1. V7Ge (space group I4/mmm), (100) surface, 10.5 Å film: r²SCAN+SOC DOS within ~0.2 eV of EF 1.270 states/eV per atom
2. Lu1 P1 Pt1 (space group #187), (11-20) face, 8.1-Å-thick slab: DFT (PBEsol) DOS within ~0.2 eV of EF 0.370 states/eV per atom